We ran PBEsol on InAl4P4Sb [No. 160] (+1.5% uniaxial strain parallel to [11-20]) and found that its lowest q = 0 optical phonon frequency ν_opt (minus sign if imaginary) is 38.75 cm^-1.
When Ir3In [No. 139] is calculated with PBEsol, the mean density of states in a window of roughly ±0.2 eV centred on E_F is 0.624 states/eV per atom, the ⟨v_F⟩ is 2.634 10⁵ m/s, the Voigt–Reuss–Hill shear modulus is 126.6 GPa, the polycrystalline Young's modulus (Hill) is 330.3 GPa, the elastic modulus C11 is 409.4 GPa and the elastic modulus C12 is 216.1 GPa.
We ran vdW-DF2 on B5PAs2Sb2 [Imm2] (remark: doubtful) and found that its effective mass of electrons is 0.32 m₀.
We ran rVV10 on AuTlI2Br2 [No. 15] and found that its V/N is 36 Å³/atom.
When NaHgSbO4 [No. 82] is calculated with HSE06 (remark: doubtful: it relaxed to a cell whose proportions differ from the given one's by over 8%), the calculated direct gap E_g,dir is 2.811 eV, the harmonic mean of the directional hole effective masses is 2.358 m₀, the elastic modulus C11 is 43.08 GPa, the elastic modulus C12 is 49.19 GPa, the elastic modulus C13 is 33.69 GPa and the elastic modulus C33 is 33.26 GPa.
When Ag6As2O6SeS [No. 146] is calculated with r²SCAN, the effective mass of electrons is 0.24 m₀.
We ran B3LYP on ZrCl3Br [Pmn21] and found that its calculated direct gap E_g,dir is 5.440 eV.
When SnSb2Se2Te2 [No. 160] is calculated with r2SCAN+rVV10, the lowest q = 0 optical phonon frequency ν_opt (minus sign if imaginary) is 25.56 cm^-1.
When LuFCl2 [No. 15] is calculated with PBEsol (remark: doubtful), the harmonic mean of the directional hole effective masses is 1.419 m₀.
When Ta2Hf2GeSi [No. 99] is calculated with r²SCAN, the lowest q = 0 optical phonon frequency ν_opt (minus sign if imaginary) is 36.58 cm^-1.
When Ag3TaSe2Te2 [Cmm2] is calculated with PBEsol, the lowest q = 0 optical phonon frequency ν_opt (minus sign if imaginary) is 38.29 cm^-1, the average high-frequency dielectric constant is 6.670, the average κ_L at 300 K is 2.460 W/mK, the isotopically pure lattice thermal conductivity κ_pure at 300 K, averaged over x, y and z is 2.473 W/mK and the polarization-averaged long-wavelength refractive index is 2.583.
When Cs2SnBrI3 [No. 71] is calculated with LDA (remark: without LO-TO splitting), the highest phonon wavenumber at q = 0 (without LO–TO splitting) is 123 cm^-1.
When MgYScAl [No. 216] is calculated with HISS, the V/N is 23 Å³/atom.
When Zn2SnS2Se [No. 156] is calculated with PBEsol, the calculated density is 4.645 g/cm3, the mean distance to the closest neighbouring atom is 2.402 Å, the cell parameter a is 3.829 Å, the cell length c is 11.05 Å and the avg. NN distance at the Zn site (6 neighbors) is 2.906 Å.
We ran AM05 on ZnCd2Te3 [No. 36] and found that its heat of formation is -0.4 eV per atom.
We ran PBEsol on LaAgZnAl2 [No. 44] (remark: without LO-TO splitting) and found that its highest phonon wavenumber at q = 0 (without LO–TO splitting) is 321 cm^-1.